Computed values

elementary step RhCl(PF3)2* → RhCl(PF3)* + PF3* on RhAl(110) with mixed Al/Rh termination / optB88-vdW//rev-vdW-DF2 (remark: this method puts whole depositions too far uphill) / reaction energy (each species adsorbed separately): -0.92 eV
the reaction cyclo[CH(SiCl2)CHCHCHCH]* → cyclo[CH(SiCl)CHCHCHCH]* + Cl* on Si-terminated hexagonal MoSi2(10-11) / RPBE//rev-vdW-DF2 (remark: not checked against measurements) / reaction energy (each species adsorbed separately): -0.34 eV